Computed values

[r2SCAN meta-GGA] Al2Ru4NbTi (space group #123), Zn_Al (site 1 of 2), 1 out of 8: density of states within about 0.4 eV of the Fermi energy = 0.648 states/eV per atom
[LAK] ordered Hf1.5Ti1.5N2 (space group #155), N_i^{×}, supercell of 40 atoms: density of states within about 0.4 eV of the Fermi energy = 0.357 states/eV per atom
[DFT (PBEsol)] PbZr3Hf2 (space group #187): density of states within about 0.4 eV of the Fermi energy = 0.885 states/eV per atom
[DFT (PBE)] Sr2FeO3Cl (space group P4/nmm), N substituting for O (next to 2 Fe), 8.33% N (remark: doubtful): density of states within about 0.4 eV of the Fermi energy = 0.241 states/eV per atom, spin polarization P close to the Fermi level = -33.76 %
[DFT (PBEsol)] IrRu3O8 (space group #10), N_O (site 4 of 4), with 12.5% nitrogen: density of states within about 0.4 eV of the Fermi energy = 0.597 states/eV per atom
[DFT (PBE)] Co4MoTa (space group #216), Co_Mo^{×}, supercell of 24 atoms: density of states within about 0.4 eV of the Fermi energy = 1.502 states/eV per atom, spin polarization P close to the Fermi level = -19.75 %, total spin magnetic moment of the cell = 11.17 μB, largest local spin magnetic moment μ_spin = 1.386 μB
[r2SCAN meta-GGA] monoclinic barium bismuthate (space group #12), Pb_Bi (site 1 of 2), with 25% lead: density of states within about 0.4 eV of the Fermi energy = 0.104 states/eV per atom
[DFT (PBE)] FePt4Ni3 (space group P-4m2): density of states within about 0.4 eV of the Fermi energy = 1.089 states/eV per atom, spin polarization P close to the Fermi level = -31.42 %, largest local spin magnetic moment μ_spin = 3.028 μB
[DFT-LDA] pyrite-type PtSb2 (space group Pa-3), (111) surface, 11.2 Å film (remark: doubtful: the cells may differ in a second way, such as a distortion that only some of them made, so their differences needn't come from the stated change): density of states within about 0.4 eV of the Fermi energy = 0.405 states/eV per atom
[r2SCAN meta-GGA] ThRhGa (space group P31m), neutral Th-on-Rh antisite (next to 3 Ga and 6 Th), 27-atom cell: density of states within about 0.4 eV of the Fermi energy = 0.643 states/eV per atom
[RPBE] Co3NiSi8 (space group Pmmm), neutral Co vacancy (site 1 of 2), 24-atom cell: density of states within about 0.4 eV of the Fermi energy = 0.251 states/eV per atom
[DFT (PBEsol)] titanium aluminide (space group #12), substitutional vanadium on the Ti site, 1 out of 18: density of states within about 0.4 eV of the Fermi energy = 0.682 states/eV per atom